{"compound": "CaRuFeP2", "space_group": "No. 119", "method": "MACE-MPA-0 (machine-learned potential)", "stiffness matrix element C44 [GPa]": 58.09, "VRH Poisson's ratio": 0.196, "longitudinal sound velocity v_l (polycrystalline) [km s⁻¹]": 5.547, "v_t (polycrystal) [km s⁻¹]": 3.412, "θ_D from elastic constants [K]": 448.0}
{"compound": "Sc2S2Se", "space_group": "No. 71", "system": "[001]–[100] shear strain: +4.5%", "method": "GLLB-SC", "CBM effective mass [m_0]": 0.49}
{"compound": "Sc6S2OSe6", "space_group": "No. 44", "system": "(001) in-plane biaxial strain of -2.4%", "method": "DFT (PBEsol)", "volume per atom [Å³ per atom]": 29.1}
{"compound": "ordered CaZr0.5Ti0.5N2", "space_group": "No. 99", "method": "PET-MAD-S 1.6 (machine-learned potential)", "lowest optical phonon frequency at Γ (imaginary shown as negative) [cm^-1]": 96.37}
{"compound": "Ag5Au2", "space_group": "No. 139", "method": "hybrid DFT (HSE06)", "heat of formation [eV/atom]": -0.02}
{"compound": "Pd6Ni", "space_group": "No. 12", "method": "EAM (force field)", "bulk modulus B [GPa]": 191}
{"compound": "Cu3SbSe4", "space_group": "No. 121", "system": "(110) in-plane biaxial strain of -0.75%", "method": "DFT-LDA", "theoretical bandgap energy [eV]": 0.00, "experiment": "unstrained Cu3SbSe4 (stannite type, I-42m): band gap 0.3 eV (298 K)"}
{"compound": "IrAl8", "space_group": "No. 139", "method": "DFT (r2SCAN)", "unit-cell edge length a [Å]": 8.360, "unit-cell edge length c [Å]": 3.919, "density ρ [g cm⁻³]": 4.947, "mean nearest-neighbour (NN) spacing [Å]": 2.708, "minimum first-shell distance around Al [Å]": 2.685, "longest Al–X distance (X = first-shell neighbor) [Å]": 2.909}
{"compound": "ordered Mo0.5W0.5Ir2Al", "space_group": "No. 123", "system": "at the lattice parameters of MoWIr4Ga2", "method": "TM", "theoretical bandgap energy [eV]": 0.00}
{"compound": "NiAuIn", "space_group": "No. 74", "system": "[010] axis strained uniaxially by +0.8%", "method": "WC", "DOS within ~0.2 eV of E_F [states/eV per atom]": 0.469, "strain energy per atom [meV/atom]": 0.149, "σ (uniaxial, tension positive) [GPa]": 0.563}
{"compound": "NbMn2Fe", "space_group": "No. 123", "method": "DFT (PBEsol)", "DOS within ~0.2 eV of E_F [states/eV per atom]": 1.131, "mean Fermi speed [10⁵ m/s]": 2.574, "spin polarisation in the vicinity of the Fermi level [%]": 41.88, "shear modulus (VRH average) [GPa]": 80.53, "E_VRH [GPa]": 216.2, "stiffness matrix element C11 [GPa]": 320.0}
{"compound": "Co13Fe3", "space_group": "Amm2", "method": "MACE-MPA-0 (machine-learned potential)", "bulk modulus B [GPa]": 163}